{"formula": "α-cristobalite SiO₂(101) slab bearing 4.9 single silanols (≡Si-OH) per square nanometer of surface", "case": "band of the symmetric O-H stretch of hydrogen-bonded OH2 bonded to La (one mode per cell) at the reacting site before the step La-O-H* + HfCl4 → La-O-HfCl3* + HCl (earlier: LaCp3 binds at O-H and loses Cp as CpH, then H2O replaces the grafted group's Cp with OH, releasing CpH (twice)), cell covering 1.6 square nanometres", "xc": "rev-vdW-DF2", "remark": "not checked against measurements; other bonds also changed, which the equation doesn't show", "IR intensity per cell with the field normal to the surface [km/mol]": 61}